Calculated properties

A Ga atom (neighbours O at 1.83, 1.86, 1.88 and 1.90 Å; nearest metal Zn at 2.94 Å; 4.5 Å from the defect) at an O vacancy (charge +1; the missing O was bonded to 4 Zn; nearest metals Zn at 1.9 Å, Zn at 2.0 Å, Zn at 2.8 Å, Zn at 2.9 Å and Zn at 3.2 Å) in amorphous indium gallium zinc oxide with an atomic ratio of In:Ga:Zn = 1:3:6 was studied in r2SCAN (remark: not checked against measurements; a learned potential made the glass; this method's Ga and In couplings were 30 to 70% too small in two measured radicals; the isotropic part lacks core polarization; this form is never the stable one in HSE06), where its isotropic ⁶⁹Ga hyperfine coupling equals 44.1 MHz, its principal ⁶⁹Ga hyperfine value (smallest in size) equals 42.7 MHz, its principal ⁶⁹Ga hyperfine value (middle in size) equals 43.1 MHz and its principal ⁶⁹Ga hyperfine value (largest in size) equals 46.4 MHz.
The reaction Al-O + CH3OH → Al-OCH3 + H-O of one molecule with one Al-O bond in amorphous Al2O3 (at one 2.08 Å bond picked for a low transition state, with the attacked Al bonded to 5 O, and the leaving O to 3 Al at angles of 88° and 125° to the bond) was studied in r2SCAN+rVV10 (remark: this method missed its lab check on reaction energies; a learned potential made the glass; other bonds change too; the search is unsure in glasses with a metal; the attacked bond doesn't fully break), where its reaction energy (from the free gas and the empty glass, negative if favourable) equals 0.57 eV.